Simulation summary

## Ti12NiAl3 in P4/mmm
PBEsol results
mean density of states in a window of roughly ±0.4 eV centred on E$_F$: 1.226 states/eV per atom

## beta-tungsten monoboride in No. 63, aluminum dopant on a boron site ($\mathrm{Al_{B}}$), 1 of 14 replaced
SOGGA results
mean density of states in a window of roughly ±0.4 eV centred on E$_F$: 0.378 states/eV per atom

## RuCuAl$_4$ in No. 139, neutral aluminum vacancy ($\mathrm{V_{Al}}$), 24-atom host supercell
OFR2 results
mean density of states in a window of roughly ±0.4 eV centred on E$_F$: 0.442 states/eV per atom

## YFeGe$_2$ in No. 166
r2SCAN+rVV10 results
remark: not the ground state
mean density of states in a window of roughly ±0.4 eV centred on E$_F$: 0.520 states/eV per atom
spin polarization around the Fermi energy: -44.86 %
largest atomic spin magnetic moment: 2.244 μ_B

## Cu$_8$In in No. 139
r2SCAN+rVV10+SOC results
mean density of states in a window of roughly ±0.4 eV centred on E$_F$: 0.298 states/eV per atom

## BaAs3 in C2/m
GAM results
mean density of states in a window of roughly ±0.4 eV centred on E$_F$: 0.135 states/eV per atom

## Nb$_6$SnS$_8$ in No. 147, neutral sulfur vacancy ($\mathrm{V_{S}}$) (6-fold site), 30-atom host supercell
TM results
remark: doubtful
mean density of states in a window of roughly ±0.4 eV centred on E$_F$: 0.313 states/eV per atom

## TaV$_3$Mo$_4$ in No. 47, tungsten dopant on a vanadium site ($\mathrm{W_{V}}$) (site 1 of 2), 1 of 12 replaced
HISS results
mean density of states in a window of roughly ±0.4 eV centred on E$_F$: 0.633 states/eV per atom

## Mo$_5$Ge$_3$C in No. 193
r2SCAN results
mean density of states in a window of roughly ±0.4 eV centred on E$_F$: 0.694 states/eV per atom

## Fe$_4$PtPd$_3$ in No. 65, neutral palladium-on-iron antisite ($\mathrm{Pd_{Fe}}$), 32-atom host supercell
PBEsol results
mean density of states in a window of roughly ±0.4 eV centred on E$_F$: 0.767 states/eV per atom
spin polarization around the Fermi energy: -49.67 %
total spin moment m$_s$ of the cell: 49.8 μ_B
largest atomic spin magnetic moment: 2.999 μ_B

## Ti$_6$CuGa$_2$ in No. 189
r2SCAN results
mean density of states in a window of roughly ±0.4 eV centred on E$_F$: 1.048 states/eV per atom

## Co$_2$Pd$_3$Ni$_3$ in No. 8, copper dopant on a palladium site ($\mathrm{Cu_{Pd}}$) (next to 4 Co, 5 Ni and 3 Pd), 1 of 9 replaced
HISS results
remark: doubtful: the cells may be in different spin or electronic states, so their differences needn't come from the stated change
mean density of states in a window of roughly ±0.4 eV centred on E$_F$: 0.251 states/eV per atom
spin polarization around the Fermi energy: -15.21 %
total spin moment m$_s$ of the cell: 21.14 μ_B
largest atomic spin magnetic moment: 2.061 μ_B

## Sr3CaFe4O12 in Amm2, neutral Sr vacancy (site 3 of 3), 40-atom cell
PBEsol results
mean density of states in a window of roughly ±0.4 eV centred on E$_F$: 0.296 states/eV per atom
spin polarization around the Fermi energy: -19.44 %
largest atomic spin magnetic moment: 2.519 μ_B

## VPd$_5$As in No. 123
r2SCAN+rVV10 results
mean density of states in a window of roughly ±0.4 eV centred on E$_F$: 0.508 states/eV per atom
spin polarization around the Fermi energy: 57.91 %
largest atomic spin magnetic moment: 2.051 μ_B

## V$_3$P in No. 223, selenium dopant on a phosphorus site ($\mathrm{Se_{P}}$), 1 of 8 replaced
HISS results
mean density of states in a window of roughly ±0.4 eV centred on E$_F$: 0.277 states/eV per atom

## Sr$_2$CaPt$_7$Al$_2$ in No. 166
revTPSS results
mean density of states in a window of roughly ±0.4 eV centred on E$_F$: 0.396 states/eV per atom

## CaNi$_5$Al$_7$ in No. 5, gallium dopant on an aluminum site ($\mathrm{Ga_{Al}}$) (next to 6 Al and 4 Ni), 1 of 14 replaced
LDA results
mean density of states in a window of roughly ±0.4 eV centred on E$_F$: 0.482 states/eV per atom

## Au$_5$Ag$_7$ in No. 25
r2SCAN results
mean density of states in a window of roughly ±0.4 eV centred on E$_F$: 0.259 states/eV per atom

## 1T-tungsten diselenide in No. 164
HLE17 results
mean density of states in a window of roughly ±0.4 eV centred on E$_F$: 0.545 states/eV per atom

## FeSi2 in P4/mmm, Ir substituting for Si, 1 in 16
PBEsol results
mean density of states in a window of roughly ±0.4 eV centred on E$_F$: 0.421 states/eV per atom

## Mg$_{14}$GaSn in No. 38
HSEsol results
mean density of states in a window of roughly ±0.4 eV centred on E$_F$: 0.330 states/eV per atom

## LaFeAl$_{11}$ in No. 2, neutral aluminum vacancy ($\mathrm{V_{Al}}$) (next to 10 Al), 26-atom host supercell
r2SCAN-L results
mean density of states in a window of roughly ±0.4 eV centred on E$_F$: 0.445 states/eV per atom

## Nb3Ir in Pm-3n, Sb substituting for Ir, 12.5% Sb
r2SCAN+SOC results
mean density of states in a window of roughly ±0.4 eV centred on E$_F$: 0.728 states/eV per atom

## Nb$_2$TiVO$_8$ in No. 44, fluorine dopant on an oxygen site ($\mathrm{F_{O}}$) (site 1 of 4), 1 of 24 replaced
HSE06 results
mean density of states in a window of roughly ±0.4 eV centred on E$_F$: 0.112 states/eV per atom
spin polarization around the Fermi energy: 74.67 %
total spin moment m$_s$ of the cell: 10 μ_B
largest atomic spin magnetic moment: 2.096 μ_B